DFT results

Compound; Case; Theory; Remark; Result
gaseous Ni(CH3O)(acac); acac: acetylacetonate; r²SCAN-D4//ωB97X-D3(BJ); the singlet is spin-contaminated, so the true gap may be twice this; singlet–triplet energy difference (singlet minus triplet) 26.2 kJ/mol
gaseous NiCp2; -; PBE0-D3(BJ)//ωB97X-D3(BJ); the singlet is spin-contaminated, so the true gap may be twice this; singlet–triplet energy difference (singlet minus triplet) 39.2 kJ/mol
gaseous Mo(CH3)I3; -; PW6B95-D3(BJ)//ωB97X-D3(BJ); the singlet is spin-contaminated, so the true gap may be twice this; singlet–triplet energy difference (singlet minus triplet) 33.5 kJ/mol
gaseous Mo(OHCH2O)(OH)I2; -; r²SCAN-D4//ωB97X-D3(BJ); the singlet is spin-contaminated, so the true gap may be twice this; singlet–triplet energy difference (singlet minus triplet) 42.7 kJ/mol
gaseous Mo(OH)2Br2; -; PBE0-D3(BJ)//ωB97X-D3(BJ); the singlet is spin-contaminated, so the true gap may be twice this; singlet–triplet energy difference (singlet minus triplet) 35.6 kJ/mol
gaseous Co(acac)(cod); acac: acetylacetonato, cod: 1,5-cyclooctadiene; ωB97M-V//PBE0-D3(BJ); a ground state's spin is unsure; singlet-state energy minus triplet-state energy 9.7 kJ/mol
gaseous Rh(EtCp); -; PBE0-D3(BJ)//ωB97X-D3(BJ); the singlet is spin-contaminated, so the true gap may be twice this; singlet–triplet energy difference (singlet minus triplet) 25.5 kJ/mol
gaseous Co(OSi(OH)3)(CO)2; -; r²SCAN-D4//ωB97X-D3(BJ); -; singlet–triplet energy difference (singlet minus triplet) 7.1 kJ/mol
gaseous IrBr3; -; PBE0-D3(BJ); a ground state's spin is unsure; "singlet-state energy minus triplet-state energy 19.7 kJ/mol; energy of the quintet relative to the triplet 26.5 kJ/mol"
gaseous Mo(SiH3)Br3; -; PBE0-D3(BJ)//ωB97X-D3(BJ); the singlet is spin-contaminated, so the true gap may be twice this; singlet–triplet energy difference (singlet minus triplet) 35.3 kJ/mol
gaseous RhOCl(PF3); -; PBE0-D3(BJ)//ωB97X-D3(BJ); the singlet is spin-contaminated, so the true gap may be twice this; singlet–triplet energy difference (singlet minus triplet) 25.6 kJ/mol
gaseous Ni(acnac)2; acnac: 4-methylamino-3-penten-2-onato; r²SCAN-D4//PBE0-D3(BJ); a ground state's spin is unsure; singlet-state energy minus triplet-state energy -7.1 kJ/mol
gaseous Ru(acac)2; acac: acetylacetonato; ωB97M-V//PBE0-D3(BJ); -; singlet-state energy minus triplet-state energy 56.6 kJ/mol
gaseous CuH(CH3)Cl; -; PW6B95-D3(BJ)//ωB97X-D3(BJ); "the singlet is spin-contaminated, so the true gap may be twice this; a species has a lower, rearranged form"; singlet–triplet energy difference (singlet minus triplet) 12.0 kJ/mol
gaseous W(SiH3O)2Cl2; -; ωB97M-V//ωB97X-D3(BJ); strong spin-orbit coupling is left out; singlet–triplet energy difference (singlet minus triplet) 5.9 kJ/mol
gaseous PdCp2; -; r²SCAN-D4//PBE0-D3(BJ); a ground state's spin is unsure; singlet-state energy minus triplet-state energy 8.4 kJ/mol